Computed values

Crystal	Case	Functional	Remark	298 K reaction entropy at 1 bar [J/(mol K)]	Zero-point vibrational energy contribution to the heat of reaction [kJ/mol]
gas-phase ligand exchange Rh(acac)(cod) + SiCl4 → Rh(cod)Cl + SiCl3OC(CH3)(CHC(CH3)(O))	acac: acetylacetonate, cod: 1,5-cyclooctadiene	ωB97X-D3(BJ)	-	32.6	-0.1
gas-phase ligand exchange between RuOF4 and GeH4 to form RuH(O)F3 and GeH3F	-	ωB97X-D3(BJ)	a species has a lower, rearranged form	30.3	3.4